Simulation summary

AlN (P6₃mc, no. 186), ordered substitutional alloy with Sc occupying 1/4 of the Al sites, hexagonal wurtzite, P3m1-symmetric Al₃ScN₄ cell with no net charge, containing pure Sc (0001) atomic layers, stretched along [0001], free of lateral and shear stress by DFT (r2SCAN) -> Sc-N bond length (most elongated bond of this type) under a tensile strain of 12.5% 2.417 Å, Sc-N bond length (most elongated bond of this type) under a tensile strain of 15% 2.533 Å, Sc-N bond length (most elongated bond of this type) under a tensile strain of 16.5% 2.625 Å, Sc-N bond length (most elongated bond of this type) under a tensile strain of 17.5% 2.673 Å, Sc-N bond length (most elongated bond of this type) under a tensile strain of 18.8% 2.778 Å, Sc-N bond length (most elongated bond of this type) under a tensile strain of 20% 3.056 Å